CmPt2 (space group Fd-3m), (111) surface, ending in Cm over Pt and, on the other side, ending in 3 Pt over Cm; r²SCAN; surface energy averaged over both terminations 1.71 J m⁻²; mean tensile surface stress averaged over in-plane directions 1.4 N/m
zincblende gallium monoarsenide (space group F-43m, #216), Mn interstitial migration, charge state +1, unpaired electrons: 4; HSE; migration barrier in all three dimensions 0.33 eV
CoCrF5 (space group Immm, #71), (010) facet, top layer F, then CoCrF3; r²SCAN+U; specific surface energy 0.8 J m⁻²
AgP15 (space group P-1, #2), S_P, 2i position, fractional coordinates 0.37, 0.55, 0.63; r²SCAN+rVV10 with HSE06 band edges (remark: further charges may be stable); E_ZPL (hole capture, initial charge -1) 1.18 eV; dFC (hole capture, initial charge state -1) 0.24 eV; mean phonon energy Eph for capture of a hole by the -1 charge state 21 meV; lower-bound Huang-Rhys factor for capture of a hole by the defect with charge -1 11.2; crossing-point barrier for nonradiative multiphonon hole capture by the center in charge state -1 0.95 eV; free-to-bound emission peak (radiative hole capture, initial q = -1) 0.95 eV
rhombohedral diantimony triselenide, (0001) facet, top layer Se, then Sb; r²SCAN+rVV10; cleavage energy 20.1 meV Å⁻²; azimuthally averaged tensile surface stress 0.2 N/m
Mg2Zn3SeS4 (space group I-4m2, #119), V_S, 4f position, fractional coordinates 0, 0.5, 0.05, optimal growth conditions for forming this defect; r²SCAN with HSE06 band edges (remark: further charges may be stable); formation energy ΔEf with the Fermi level at the center of the bandgap 1.81 eV
L21 UAu2In, (111) facet, top layer half a plane of In, then Au; r²SCAN; work function Φ 4.3 eV
alpha-cristobalite GeO2 (space group P41212), Al on Ge's site; r²SCAN with HSE06 band edges (remark: further charges may be stable); number of unpaired electrons in the 0 charge state 1; number of unpaired electrons in the -1 charge state 0.00
Cu2In2Se3S (space group C2, #5), V_Cu, in the growth regime where the defect forms most readily; r²SCAN with HSE06 band edges; defect formation energy ΔHD,q (q = 0, EF = EV) 0.57 eV; defect formation energy ΔHD,q (q = -1, EF = EV) 0.61 eV
disilver dimolybdate (space group P-1, #2), V_O, 2i site at (0.17, 0.05, 0.67), in equilibrium with the host's decomposition products; r²SCAN with HSE06 band edges (remark: further charges may be stable); formation energy ΔEf with the Fermi level at the center of the bandgap 1.93 eV
Ti3TeS8 (space group R-3m, #166); HSE; calculated bandgap in the monolayer limit 1.18 eV
Y2ScInS6 (space group R3, #146), N_S, crystallographic site 9b, atomic coordinates (0.04, 0.68, 0.27); HSE; (+/−) CTL above the VBM 1.17 eV; (+/−) CTL below the CBM 1.47 eV
monoclinic monocalcium gallate, (001) facet, top layer 2 O, then O, O, CaGa, CaGa, Ga, Ga, O, O, 2 O, 2 O, O, O, Ga, Ga, CaGa and Ga; r²SCAN; energy of filled surface states above the top of the valence band 1.53 eV; energy separation of unfilled surface states below the conduction-band bottom 0.28 eV; azimuthally averaged tensile surface stress -0.7 N/m
Hf2Ta2Al3 (space group P6/mmm, #191), (10-11) facet, top layer 2 Al, then Ta and, on the other side, top layer Ta, then Hf; r²SCAN; surface energy averaged over both terminations 2.44 J m⁻²; mean tensile surface stress averaged over in-plane directions 2.4 N/m
MgCdZn2Te4 (space group I-42m, #121), V_Zn; HSE (remark: further charges may be stable); (2+/0) CTL above the VBM 0.15 eV; (2+/0) CTL below the CBM 2.08 eV; (0/2−) CTL above the VBM 0.70 eV; (0/2−) CTL below the CBM 1.54 eV
AgMg2AlTe4 (space group I-42m, #121), V_Te^{0}, tellurium chemical potential at its upper limit; r²SCAN+rVV10; formation energy before geometry optimization 4.20 eV; change in total magnetization 0.0 Bohr magnetons
Dy2MgGe2 (space group P4/mbm), (110) surface, ending in half a plane of Mg over Dy; r²SCAN; specific surface energy 1.4 J m⁻²
wurtzite aluminium nitride, Si interstitial migration, charge state 0; RPA+ on r²SCAN's orbitals (remark: this method missed its lab check); barrier height for (0 0 1) in-plane migration 0.68 eV
SrZn2As2 (space group P-3m1), (10-12) surface, ending in As over Zn; r²SCAN; specific surface energy 0.6 J m⁻²
xenotime yttrium(III) phosphate; r²SCAN; E_form -3.3 eV per atom
Ti0.5Cr0.5Rh3 (space group Pm-3m, #221), random substitutional alloy; r²SCAN; average magnitude of the local Cr spin moment (atomic spheres) 2.75 Bohr magnetons; average magnitude of the local Ti spin moment (atomic spheres) 0.20 Bohr magnetons
paralstonite barium calcium carbonate, K_Ba; r²SCAN with HSE06 band edges (remark: further charges may be stable); emission bandwidth at 300 K for electron capture by a center of charge 0 0.71 eV
Na2CuF4 (space group P2_1/c, #14), (10-2) facet, top layer Na, then F, from the bulk band edges; HSE; CBM depth below vacuum 2.1 eV
Sr2Sn (space group Pnma, #62), (001) facet, top layer Sr, then Sn; r²SCAN; specific surface energy 0.6 J m⁻²